Hf6C5N (space group C2/m) by PET-OMat-S (machine-learned potential) → shear modulus (Hill average) 177.7 GPa, Young's modulus (Hill average) 427.6 GPa
RuSi2 (space group Fm-3m, cubic), lattice fixed to that of NiSi2 by PET-OMat-S (machine-learned potential) → shear modulus (Hill average) 20.69 GPa, Young's modulus (Hill average) 60.59 GPa, elastic constant C11 309.7 GPa, elastic constant C12 266.7 GPa, elastic constant C44 20.18 GPa
PbMg3Se2Te2 (space group R3m, rhombohedral) by PET-MAD-S 1.6 (machine-learned potential) → shear modulus (Hill average) 30.17 GPa, Young's modulus (Hill average) 75.62 GPa, elastic constant C11 87.40 GPa, elastic constant C12 31.66 GPa, elastic constant C13 32.28 GPa, elastic constant C33 92.78 GPa
InGa3Al2N6 (space group Cm) by PET-MAD-S 1.6 (machine-learned potential) → shear modulus (Hill average) 103.3 GPa, Young's modulus (Hill average) 261.7 GPa, Poisson's ratio (Hill average) 0.267, Vickers hardness (empirical estimate) 15.60 GPa, longitudinal speed of sound in a polycrystal 7.709 km/s, transverse speed of sound in a polycrystal 4.347 km/s